ScF₃(100) at its fivefold site, ligand transfer F* + BBr3 → Br* + BFBr2, which hands Br to a top Sc atom (originally bonded to 5 F), in-plane supercell area: 1.62 nm2 by HSE06-D3(BJ)//r2SCAN+rVV10 (remark: not checked against measurements) → initial-state adsorption energy E_ads (negative values indicate binding) -1.47 eV, ΔE_rxn (separated reactants → separated products) -0.68 eV, reaction energy with products still adsorbed, relative to the separated reactants -2.10 eV, desorption energy of the gaseous reaction product 1.42 eV
GaN(10-10), with one F on each top Ga and one H on each top N, etch step *GaF + *NH + HCl(g) → *GaF-Cl + *NH-H (HCl splitting its H-Cl bond over GaF and NH), 0.99 nm² cell by rev-vdW-DF2//r2SCAN+rVV10 (remark: not checked against measurements) → binding energy of the reactant to the surface (negative if bound) -0.42 eV, reaction energy ΔEr (product relative to isolated reactants) 1.01 eV
clean Si(100) with a buckled-dimer p(2×2) reconstruction, reaction SiH(NMe2)3 → SiH(NMe2)2* + NMe2* (dissociative adsorption), computational cell spanning 1.18 nm^2 by r2SCAN+rVV10 (remark: not checked against measurements) → initial-state adsorption energy ΔE_ads (negative if energetically favourable) -2.18 eV, reaction energy from separated reactants to product at the most stable site found -3.18 eV
hydroxylated ZrO₂(001) of the monoclinic phase, with 7.5 bridging OH groups per nm², reaction O-Ta(NMe2)4* + H2O → O-Ta(NMe2)3(OH)* + HNMe2 (co-reactant's ligand exchange; following O-H* + Ta(NMe2)5 → O-Ta(NMe2)4* + HNMe2; the grafted Ta is bonded to two O of the surface), computational cell spanning 1.07 nm^2 by RPBE//r2SCAN+rVV10 (remark: not checked against measurements) → initial-state adsorption energy ΔE_ads (negative if energetically favourable) 0.00 eV, ΔE_rxn (separated reactants → separated products) -1.85 eV, energy of reaction ΔEr at the most favourable site studied (reactants and products both separated) -2.28 eV
In₂O₃(111) (bixbyite, Ia-3, fluorinated surface, 3.4 F/nm²), ligand transfer F* + SiCl2(CH3)2 → Cl* + SiFCl(CH3)2, which hands Cl to a top In atom (originally bonded to 3 O and 3 F), in-plane supercell area: 1.78 nm2 by rev-vdW-DF2//r2SCAN+rVV10 (remark: not checked against measurements; the reagent may bind far more strongly at the surface's O) → initial-state adsorption energy E_ads (negative values indicate binding) -0.36 eV
a-Al₂O₃ with 7.2 OH/nm², etch step HCl(g) → Cl (held as an anion, near the surface but with no covalent bond to it) + H (on 1 OH), with the surface's O-H formed, and O-H parted (HCl splitting its H-Cl bond, starting over Al and O), in-plane supercell area: 1.11 nm2 by HSE06-D3(BJ)//r2SCAN+rVV10 (remark: not checked against measurements; one patch of a glass that a learned potential made; the surface is metastable, as it has a lower form) → initial-state adsorption energy E_ads (negative values indicate binding) -0.53 eV, ΔE from the separated reactants to the product -1.35 eV
amorphous SiO₂ with 1.4 × 10¹⁴ free OH groups/cm², etch step (*O)3Si(OH) + H2O(g) → (*O)2Si(OH)2 + *OH (H2O breaking the Si-O back bond), at the Si atom initially coordinated to four O atoms at 1.62, 1.63, 1.65 and 1.66 Å, breaking the 1.66 Å bond, 1.45 nm² supercell by r2SCAN+rVV10 (remark: not checked against measurements; one patch of a glass that a learned potential made; one site of one small amorphous model; the surface is metastable, as it has a lower form) → binding energy of the reactant to the surface (negative if bound) -0.78 eV, reaction energy ΔEr (product relative to isolated reactants) -1.78 eV
hydroxylated anatase TiO2(001), with 4.7 terminal OH per nm², reaction O-H* + Ti(OEt)4 → O-Ti(OEt)3* + EtOH (first ligand exchange), 1.28 nm² cell by HSE06-D3(BJ)//r2SCAN+rVV10 (remark: not checked against measurements) → binding energy before reaction (negative if bound) -2.28 eV, energy of reaction from isolated reactants to isolated products, at the best site identified -1.65 eV
fluorine-terminated m-HfO₂(-111) with a F surface density of 18.3 nm⁻², ligand transfer F* + PCl3 → Cl* + PFCl2, which hands Cl to a top Hf atom (originally bonded to 5 F and 3 O), in-plane supercell area: 1.31 nm2 by RPBE//r2SCAN+rVV10 (remark: not checked against measurements; the starting site has a lower form; the surface is metastable, as it has a lower form) → initial-state adsorption energy E_ads (negative values indicate binding) 0.61 eV, reaction energy with products still adsorbed, relative to the separated reactants 1.51 eV, reaction energy from the separated reactants to the separated products, in the surface's lowest form found 0.33 eV
4H-SiC(0001), with one H on each top Si atom, etch step (*C)3Si• + COF2(g) → (*C)3SiF + COF(g) (the dangling bond taking F from COF2), 0.98 nm² cell by rev-vdW-DF2//r2SCAN+rVV10 (remark: not checked against measurements; on the hexagonally stacked one of this polytype's two terraces) → binding energy of the reactant to the surface (negative if bound) -0.14 eV, ΔE (separated reactants → separated products) -1.22 eV, relative energy of the adsorbed product state (separated reactants = 0) -1.37 eV, energy required to desorb the volatile reaction product 0.15 eV
amorphous Si₂N₂O surface bearing 1.7 NH₂ groups, 3.4 OH groups and 3.4 NH groups per square nanometer, etch step (*NH)2(*O)SiF + HCl(g) → (*NH)2SiClF + *OH (HCl breaking the Si-O back bond), Si–F = 1.59 Å, Si–O = 1.64 Å and Si–N = 1.69/1.71 Å at the reacting Si before scission of its 1.64 Å bond, 1.18 nm² supercell by rev-vdW-DF2//r2SCAN+rVV10 (remark: not checked against measurements; a proton is already shared or passed in the adsorbed state; one patch of a glass that a learned potential made; one site of one small amorphous model; the surface is metastable, as it has a lower form) → binding energy of the reactant to the surface (negative if bound) -0.85 eV
β-Si₃N₄(0001) with F and NH coverages of 6.0 and 6.0 nm⁻², respectively, ligand transfer F* + Ga(NMe2)3 → NMe2* + GaF(NMe2)2, which hands NMe2 to a top Si atom (originally bonded to 3 N and 1 F), in-plane supercell area: 1.50 nm2 by rev-vdW-DF2//r2SCAN+rVV10 (remark: not checked against measurements) → initial-state adsorption energy E_ads (negative values indicate binding) -0.55 eV, ΔE_rxn (separated reactants → separated products) 0.23 eV, reaction energy with products still adsorbed, relative to the separated reactants -0.22 eV, desorption energy of the gaseous reaction product 0.45 eV
H-terminated Ge(110) except at the reaction site, reaction GeCl2(g) → GeCl2* (addition to dangling bonds; the Ge atom bridges the two sites) at two bonded surface atoms (bare Ge and bare Ge), 1.36 nm² simulation cell by r2SCAN+rVV10 (remark: not checked against measurements; one of the step's bonds has already formed) → binding energy before reaction (negative if bound) -0.93 eV
pristine InP(110), reaction Ga(CH3)3(g) → Ga(CH3)2* + CH3* (dissociative adsorption; Ga(CH3)2 goes to the P atom and CH3 to the In atom) at two top atoms that face each other across a trough (bare In and bare P), computational cell spanning 1.47 nm^2 by r2SCAN+rVV10 (remark: not checked against measurements) → initial-state adsorption energy ΔE_ads (negative if energetically favourable) -1.23 eV, ΔE_rxn (separated reactants → product) -1.17 eV
hydrogen-terminated AlN(000-1) surface, reaction GaCH3(g) + H* → GaH(CH3)* (insertion in a surface bond) at a surface N atom, H on 3 of every 4 surface atoms, 1.00 nm² slab cell by r2SCAN+rVV10 (remark: not checked against measurements) → binding energy before reaction (negative if bound) -1.29 eV, ΔE_rxn from the separated reactants to the product -1.62 eV
2×1 dimer-reconstructed diamond(100) surface, one H per dimer atom, etch step (*C)2(*CH)CH + Cl(g) → (*C)2(*CH)C• + HCl(g) (Cl• taking H), in-plane supercell area: 1.01 nm2 by HSE06-D3(BJ)//r2SCAN+rVV10 with a ωB97M-V cluster correction (remark: not checked against measurements; the gas has taken charge in one state, which semilocal DFT tends to put too low; without the halogen atom's spin-orbit coupling) → initial-state adsorption energy E_ads (negative values indicate binding) -0.51 eV
a-InGaZnO₄ (6.9 OH/nm²), reaction OH* + H2O2 → OOH* + H2O (surface group's replacement), computational cell spanning 1.16 nm^2 by RPBE//r2SCAN+rVV10 (remark: not checked against measurements; one patch of a glass that a learned potential made) → initial-state adsorption energy ΔE_ads (negative if energetically favourable) -0.07 eV, ΔE_rxn (separated reactants → separated products) -0.04 eV, energy of reaction ΔEr at the most favourable site studied (reactants and products both separated) -0.03 eV, relative energy of the adsorbed product state before desorption (separated reactants = 0) 0.04 eV, ΔE for desorption of the volatile product -0.08 eV
pristine GaP(110), reaction GaCl3(g) → GaCl2* + Cl* (dissociative adsorption; GaCl2 goes to the P atom and Cl to the Ga atom) at two bonded surface atoms (bare Ga and bare P), computational cell spanning 1.25 nm^2 by r2SCAN+rVV10 (remark: not checked against measurements) → initial-state adsorption energy ΔE_ads (negative if energetically favourable) -2.49 eV, ΔE_rxn (separated reactants → product) -1.86 eV
hydroxylated beta-Ga₂O₃ (010) surface with 5.8 terminal and 5.8 bridging OH groups per square nanometre, reaction OH* + MeOH → OMe* + H2O (surface group's replacement), 1.37 nm² simulation cell by rev-vdW-DF2//r2SCAN+rVV10 (remark: not checked against measurements) → binding energy before reaction (negative if bound) -0.82 eV, ΔE_rxn from the separated reactants to the separated products 0.00 eV, energy change from separated reactants to products still adsorbed on the surface -0.57 eV, energy cost of desorbing the gaseous product from the surface 0.58 eV
Si₀.₅Ge₀.₅(100)(2×1) with two F per dimer (one on each atom), etch step (*Ge)(*Si)(*SiF)GeF + HF(g) → (*Si)(*SiF)GeF2 + *GeH (HF breaking the Ge-Ge back bond), reacting Ge (pre-reaction bonds Ge–F 1.75, Ge–Si 2.40/2.47, Ge–Ge 2.43 Å), 2.43 Å bond broken, 1.22 nm² slab cell by RPBE//r2SCAN+rVV10 (remark: not checked against measurements; one random arrangement of the alloy) → binding energy of the reactant to the surface (negative if bound) -0.13 eV, reaction energy ΔEr (product relative to isolated reactants) 0.70 eV
α-AlF3(01-12) at its sixfold site, ligand transfer F* + SiBr4 → Br* + SiFBr3, which hands Br to a top Al atom (originally bonded to 6 F), 1.92 nm² cell by ωB97M-V//r2SCAN+rVV10 (remark: not checked against measurements) → initial-state adsorption energy E_ads (negative values indicate binding) -0.69 eV, ΔE_rxn (separated reactants → separated products) -0.21 eV, reaction energy with products still adsorbed, relative to the separated reactants -0.84 eV, desorption energy of the gaseous reaction product 0.63 eV
clean Re(0001) surface, etch step CHF3(g) → CHF2 (on 3 Re) + F (on 1 Re) (CHF3 breaking its C-F bond), in-plane supercell area: 1.05 nm2 by rev-vdW-DF2//r2SCAN+rVV10 (remark: not checked against measurements) → initial-state adsorption energy E_ads (negative values indicate binding) -0.15 eV, ΔE from the separated reactants to the product -0.46 eV, reaction energy of the same dissociation from separated reactants to the lowest-energy product found (bonding may differ from the equation) -0.54 eV
(0001) facet of LaF₃, ligand transfer F* + SiCl3(CH3) → Cl* + SiFCl2(CH3), which hands Cl to a top La atom (originally bonded to 9 F), in-plane supercell area: 1.33 nm2 by ωB97M-V//r2SCAN+rVV10 (remark: not checked against measurements; other bonds change too) → initial-state adsorption energy E_ads (negative values indicate binding) -0.67 eV, ΔE_rxn (separated reactants → separated products) -0.66 eV, reaction energy with products still adsorbed, relative to the separated reactants -1.40 eV, desorption energy of the gaseous reaction product 0.74 eV
bare Cu(111), reaction SiHMe3 → SiMe3* + H* (dissociative adsorption), 0.88 nm² cell by RPBE//r2SCAN+rVV10 (remark: not checked against measurements) → binding energy before reaction (negative if bound) 0.26 eV, ΔE_rxn from the separated reactants to the product 0.42 eV
clean (110) surface of AlSb, reaction Zn(C2H5)2(g) → ZnC2H5* + C2H5* (dissociative adsorption; ZnC2H5 goes to the Sb atom and C2H5 to the Al atom) at two bonded surface atoms (bare Al and bare Sb), 1.61 nm² simulation cell by RPBE//r2SCAN+rVV10 (remark: not checked against measurements) → binding energy before reaction (negative if bound) 0.07 eV, ΔE_rxn from the separated reactants to the product -0.60 eV
bare Pt(111), reaction TiCl4 → TiCl3* + Cl* (dissociative adsorption), 1.07 nm² cell by RPBE//r2SCAN+rVV10 (remark: not checked against measurements; its electronic state is in doubt) → binding energy before reaction (negative if bound) 0.37 eV, ΔE_rxn from the separated reactants to the product 0.47 eV
bare tetragonal SrTiO3(001), SrO-ended, etch step CCl4(g) → CCl3 (on 1 Sr) + Cl (on 2 Sr), where the CCl3 is held only through its Cl, with no bond from its C to the surface (CCl4 breaking its C-Cl bond), 1.21 nm² cell by r2SCAN+rVV10 (remark: not checked against measurements) → initial-state adsorption energy E_ads (negative values indicate binding) -0.74 eV, reaction energy of the same dissociation from separated reactants to the lowest-energy product found (bonding may differ from the equation) -0.07 eV
bare GaAs(110), etch step COF2(g) → COF (on 1 As) + F (on 1 Ga) (COF2 breaking its C-F bond), 1.35 nm² cell by RPBE//r2SCAN+rVV10 (remark: not checked against measurements) → binding energy of the reactant to the surface (negative if bound) 0.14 eV, reaction energy ΔEr (product relative to isolated reactants) -0.33 eV
2×1-reconstructed Ge(001), otherwise H-terminated, reaction Ge2H6(g) → GeH3* + GeH3* (dissociative adsorption; GeH3 goes to the Ge atom and GeH3 to the Sn atom) at neighbouring atoms of two dimers in one row (bare Ge and bare Sn), 2.56 nm² simulation cell by r2SCAN+rVV10 (remark: not checked against measurements) → binding energy before reaction (negative if bound) -0.56 eV, ΔE_rxn from the separated reactants to the product -2.05 eV
(01-12) facet of InF₃, ligand transfer F* + HBr → Br* + HF, which hands Br to a top In atom (originally bonded to 6 F), in-plane supercell area: 1.17 nm2 by ωB97M-V//r2SCAN+rVV10 (remark: not checked against measurements) → initial-state adsorption energy E_ads (negative values indicate binding) -0.36 eV, ΔE_rxn (separated reactants → separated products) -0.51 eV, reaction energy with products still adsorbed, relative to the separated reactants -1.04 eV, desorption energy of the gaseous reaction product 0.53 eV
Co(0001) clean surface, reaction TaCl5 → TaCl4* + Cl* (dissociative adsorption), 0.84 nm² simulation cell by r2SCAN+rVV10 (remark: not checked against measurements) → binding energy before reaction (negative if bound) -3.03 eV, ΔE_rxn from the separated reactants to the product -3.33 eV, reaction energy ΔE, separated reactants → product, at the most favorable site found -3.64 eV
GaF₃(01-12) at its fivefold site, ligand transfer F* + Ga(NMe2)3 → NMe2* + GaF(NMe2)2, which hands NMe2 to a top Ga atom (originally bonded to 5 F), in-plane supercell area: 2.01 nm2 by r2SCAN+rVV10 (remark: not checked against measurements) → initial-state adsorption energy E_ads (negative values indicate binding) -3.64 eV, reaction energy with products still adsorbed, relative to the separated reactants -2.97 eV